First-principles data

formula & case & theory & remark & result \\
\hline
the reaction Ir(EtCp)(chd)* → Ir(cyclo[CH2CHCHCHCHCH])(EtCp)* + H* on Ir(111) precovered with 5.6 NH per nm² & 1.61 nm² cell, chd: 1,3-cyclohexadiene & optB88-vdW//rev-vdW-DF2 & the same calculation in rev-vdW-DF2 missed its lab check on clean surfaces' barriers; counts from the reactant's rearranged layer; the search may have missed a lower arrangement of the layer; any barrier to entering the layer is left out & transition-state energy relative to the gas-phase reactant 0.12 eV \\
reaction Ni(tmeda)Cl2* → Ni(tmeda)Cl* + Cl* on Ni/Si-terminated NiSi(111) precovered with 2.6 N(CH3)2 per nm² & 1.54 nm² cell, tmeda: tetramethylethylenediamine & optB88-vdW//rev-vdW-DF2 & the same calculation in rev-vdW-DF2 missed its lab check on clean surfaces' barriers; the barrier may be too high, as the path starts above the reactants' lowest state; any barrier to entering the layer is left out & transition-state energy relative to the gas-phase reactant -0.54 eV \\
dissociation of adsorbed HCOOH into adsorbed COOH and H on PF$_{3}$-precovered Ru(0001) (2.9 PF$_{3}$ per nm²) & surface cell area 1.02 nm² & rev-vdW-DF2 & this method missed its lab check on clean surfaces' barriers; any barrier to entering the layer is left out & transition-state energy relative to the gas-phase reactant -0.60 eV \\
decomposition of surface-bound MoO$_{2}$Br$_{2}$ to surface-bound MoO$_{2}$Br and Br on Mo(110) with 14.3 coadsorbed Al atoms per nm² & surface cell area 1.12 nm² & r2SCAN+rVV10//rev-vdW-DF2 & the same calculation in rev-vdW-DF2 missed its lab check on clean surfaces' barriers & transition-state energy relative to the gas-phase reactant -4.22 eV; TS energy shift, covered minus clean surface, gas-referenced 1.52 eV \\
conversion of adsorbed H$_{2}$O to adsorbed OH plus adsorbed hydrogen on Rh(211) covered beforehand by 1.7 hfac per nm² & 1.78 nm² cell, hfac: hexafluoroacetylacetonate & r2SCAN+rVV10//rev-vdW-DF2 & the same calculation in rev-vdW-DF2 missed its lab check on clean surfaces' barriers; the layer has a lower arrangement that the search missed; counts from the reactant's rearranged layer; the search may have missed a lower arrangement of the layer; any barrier to entering the layer is left out; the slab's lower magnetic state isn't used & transition-state energy relative to the gas-phase reactant -0.04 eV \\
hydrogen transfer to the surface (SiHCl$_{3}$* → SiCl$_{3}$* + H*) on Si-terminated C54-TiSi$_{2}$(111) with an initial F adatom density of 13.2 nm⁻² & surface cell area 1.36 nm² & r2SCAN+rVV10//rev-vdW-DF2 & the same calculation in rev-vdW-DF2 missed its lab check on clean surfaces' barriers; the barrier may be too high, as the path starts above the reactants' lowest state; the surface itself rearranges; counts from the reactant's rearranged layer; the top may be too high, as its layer is in a higher form than the reactant's; the search may have missed a lower arrangement of the layer; may include a further rebuilding of the surface; the layer is metastable & transition-state energy relative to the gas-phase reactant 1.96 eV \\